Computed values

o-Hf$_{0.5}$Zr$_{0.5}$O$_{2}$(100)/a-SiO$_{2}$ heterostructure, O atom (bonded to 1 Si at 1.64 Å, 1 Zr at 2.18 Å and 1 Hf at 2.35 Å; 3.9 Å from the defect's centre; 0.3 Å into the orthorhombic Hf0.5Zr0.5O2 from the interface) at an O vacancy with added 2 H (charge -2; 0.1 Å into the amorphous SiO2 from the interface) in a stack | PBEsol ΔSCF on HSE06 geometries (remark: atoms' shifts narrowly missed their lab check; one small model of the interface; the alloy is an ordered stand-in) | oxygen 1s binding-energy shift relative to the mean line inside defect-free orthorhombic Hf$_{0.5}$Zr$_{0.5}$O$_{2}$: 0.00 eV | initial-state effect on the O 1s core-level shift relative to the mean O 1s line of defect-free orthorhombic Hf$_{0.5}$Zr$_{0.5}$O$_{2}$: -0.55 eV | final-state relaxation contribution to the O 1s binding energy shift relative to the average for atoms inside pristine orthorhombic Hf$_{0.5}$Zr$_{0.5}$O$_{2}$: 0.55 eV
TiTaN$_{2}$ (I4$_{1}$/amd), rhenium atom occupying a titanium lattice site (Re$_{\mathrm{Ti}}$), ordered phase of the alloy | DFT (r2SCAN) | partial charge on rhenium from Bader analysis: 1.13 e | μ(Re): 0 μB | relaxation volume: 2.9 Å3 | shortest rhenium-nitrogen distance: 2.15 Å | shortest rhenium-tantalum distance: 2.73 Å
4H-SiC (P63mc), Sc on Si's site next to vanadium (V, which isn't a vacancy) on Si's site, 4H polytype, charge +1, spin 1/2, on the quasi-cubic site of Si and the quasi-cubic site of Si, about C1 symmetry, nucleus: Si with 4 C at 1.86 to 1.88 Å, 1.86 Å from the atom with the most spin | PBEsol on HSE06 geometries (remark: the isotropic part lacks core polarization) | isotropic HFCC of ²⁹Si: 14.8 MHz | axial spin-dipolar term b of the ²⁹Si A-tensor (A∥ = a$_{iso}$ + 2b): -1.06 MHz
In-Zn-O in the amorphous phase (In:Zn at. ratio 1:3), In atom (bonded to 5 O; 3.15 Å from the defect) at an O vacancy holding two H (charge +2; as one H on metal and a hydroxyl; the missing O was bonded to 4 Zn; nearest metals Zn at 1.9 Å, Zn at 1.9 Å, Zn at 2.1 Å, Zn at 3.2 Å and Zn at 3.4 Å) | DFT (r2SCAN) (remark: not checked against measurements; a learned potential made the glass; without the cell's charged background, about 0.2 eV higher per unit of positive charge; with the core hole its sign may differ) | initial-state indium 1s core-electron binding energy minus its mean value in the film without defects: 0.08 eV | In 1s BE shift (initial state only, same atom, defective minus pristine): 0.17 eV
uptake of one C$_{6}$H$_{8}$O$_{7}$ molecule by [MoO(OH)$_{3}$(H$_{2}$O)](aq) to produce [MoO(C$_{6}$H$_{5}$O$_{7}$)(H$_{2}$O)$_{2}$](aq) with loss of 2 H$_{2}$O, ligand, in any protonation state: citrate | ωB97M-V/C-PCM//B3LYP-D4 with no outer waters (remark: not checked against measurements, and ωB97M-V/SMD's mean absolute error on binding constants is 9.3 log units) | log10 equilibrium constant (25 °C): 4.1
Cl loss from Ta(CH$_{3}$)$_{3}$Cl$_{2}$* to give Ta(CH$_{3}$)$_{3}$Cl* and Cl* on the Al-terminated (110) facet of Al$_{3}$Ta already carrying 17.2 H adatoms per nm², in-plane cell area 1.4 nm² | r2SCAN+rVV10//rev-vdW-DF2 (remark: the same calculation in rev-vdW-DF2 missed its lab check on clean surfaces' barriers; the barrier may be too high, as the path starts above the reactants' lowest state; the surface itself rearranges; the layer rearranges into a higher form than its reference, and a lower one may exist; the search may have missed a lower arrangement of the layer; may include a further rebuilding of the surface; it binds differently on the clean surface) | TS energy shift, covered minus clean surface, gas-referenced: 0.29 eV
interstitial F at the Σ3 (112)[1-10] symmetric tilt grain boundary in L12 Al3Sc, areal solute density 1.22 atoms/nm² | PBEsol + Landauer transport (remark: the same calculation in r2SCAN missed its lab check on pure metals' clean boundaries; may not be converged) | solute contribution to the specific grain boundary resistance: -0.010 fΩ m² | resistance-area product: 1.73 fΩ m² | average electron reflection coefficient: 49.3 % | Landauer conductance per unit area: 0.2859 ×10¹⁵ S/m²
TiSi$_{2}$ (Fddd), C54, axes ordered b < a < c, [100] uniaxial compression, transverse and shear stresses relaxed | DFT (r2SCAN) (remark: not checked against measurements; in r2SCAN an instability sets in before the peak) | compressive σ$_{ideal}$ (Cauchy stress, first peak): 81.5 GPa | compressive engineering strain at peak stress: 14.8 % | σ$_{ideal}$/E: 0.250
tetragonal P42/nmc HfO$_{2}$ with Mg substituting 6.25% of the cation sites and charge-compensating vacancies on 3.12% of the O sites, Hf$_{30}$Mg$_{2}$O$_{62}$ SQS supercell, one configuration, matched to the polar phase's (111) plane at -2% biaxial strain, own lowest-energy orientation | r2SCAN+rVV10 (remark: this method missed its lab check; the tetragonal cell is distorted, and is tetragonal only on average) | ΔE vs. polar Pca21 film: 1.7 meV per formula unit
In-Ga-O in the amorphous phase (In:Ga at. ratio 3:1), Ga atom (with a share of the trapped electrons; neighbours O at 1.88, 1.88 and 2.00 Å; nearest metal In at 2.67 Å; 1.7 Å from the defect) at an O vacancy holding one H (charge -1; as H on metal; the missing O was bonded to 3 In and 1 Ga; nearest metals Ga at 1.7 Å, In at 1.9 Å, In at 2.4 Å, In at 2.5 Å and In at 3.6 Å) | DFT (r2SCAN) (remark: such values missed their lab check; a learned potential made the glass; it may ionize in a larger cell; metals trap two of the electrons, and in HSE06 such forms are almost never as stable as charge +1; the sign means little, as η is near 1) | quadrupole interaction constant C_Q of the ⁷¹Ga nucleus: -23.0 MHz | asymmetry parameter η of the electric field gradient tensor: 0.98
HF-assisted hydrolysis of the Si–O bond in the SiO$_{2}$ cluster model SiF$_{3}$-OSiH$_{3}$ in aqueous solution, 3 additional explicit water molecules, 1 M etchant, associative mechanism | ωB97M-V/C-PCM//B3LYP-D4 (remark: this method missed its lab check; another of the molecules may react from a side branch more easily) | free energy of activation ΔG$_{act}$ (25 °C, max. rise from reactants or any prior minimum): 54.0 kJ mol⁻¹
In-Ga-Zn oxide (amorphous, 3:2:1 metal atomic ratio), O atom (bonded to 2 In and 1 Ga; 3.13 Å from the defect) at an O vacancy holding one H (charge +1; as H on metal; the missing O was bonded to 2 In and 1 Ga; nearest metals In at 1.9 Å, In at 2.1 Å, Ga at 2.7 Å, Ga at 3.1 Å and Ga at 3.4 Å) | DFT (r2SCAN) (remark: not checked against measurements; a learned potential made the glass; without the cell's charged background, about 0.2 eV higher per unit of positive charge; with the core hole its sign may differ) | initial-state oxygen 1s core-electron binding energy minus its mean value in the film without defects: -0.30 eV | O 1s BE shift (initial state only, same atom, defective minus pristine): -0.15 eV
2D SnGeSe$_{2}$ (SnS prototype), top Ge+Se, bottom Sn+Se, structure relaxed starting from a polar configuration | DFT-PBEsol (remark: not checked against measurements) | E$_{VBM}$ − E$_{vac}$ (top side): -4.574 eV | energy of the conduction band bottom with the top-side vacuum level set to zero: -3.761 eV
SiO$_{2}$(101) (α-cristobalite, 4.9 single silanols/nm²), band of the antisymmetric C-H stretch of CH2 bonded to C and Zn (mixed with the antisymmetric C-H stretch of CH3 bonded to C; one mode per cell) at the reacting site after the step Hf-O-H* + ZnEt2 → Hf-O-ZnEt* + C2H6 (earlier: HfCl4 binds at O-H and loses Cl as HCl, then H2O replaces the grafted group's Cl with OH, releasing HCl (three times)), in-plane cell area of 1.6 nm² | DFT-PBEsol (remark: not checked against measurements; another conformer than in r2SCAN+rVV10; the product may have lower forms; rough, from few k-points) | I$_{IR}$ per cell (in-plane, x + y): 3.4 km/mol
perovskite SrTiO3 with 4 Ba for Sr and 4 Hf for Ti in 8 formula units, one quasi-random cell, stress-free, space group Cc, pseudocubic axes a ≤ b ≤ c, single domain at 0 K and fixed strain | r2SCAN+rVV10 with PBEsol's Born charges and ε∞ (remark: this method missed its lab check; omits the quantum motion that keeps real SrTiO3 non-polar) | a-axis large-signal dielectric constant κ for a ±1 MV/cm field swing: 55.5 | change in a-axis polarization from 0 to 1 MV/cm for the field polarity with the smaller response: 4.51 μC/cm² | energy storage density at 1 MV/cm along the a axis, in the stiffer sense: 2.20 J/cm³ | P(1 MV/cm) − P(0) along a in the softer sense: 5.15 μC/cm² | stored energy density ∫E dP from 0 to 1 MV/cm along a, in the softer sense: 2.64 J/cm³
InGaZnO$_{4}$ (amorphous, surface OH: 6.9 nm⁻²), gain peak (mostly the antisymmetric C-H stretch of CH3 bonded to Sn) in the infrared difference spectrum (after less before, reacting groups only, field normal to the surface, 20 cm-1 line width) of the step O-SnMe3* + H2O → O-SnMe2(OH)* + CH4 (earlier: SnMe4 binds at O-H and loses Me as CH4), in-plane cell area of 1.2 nm² | r2SCAN+rVV10 (remark: such values missed their lab check in r2SCAN+rVV10; one small patch, and a learned potential made the glass; the product may have lower forms) | ω$_{harm}$: 3145 cm-1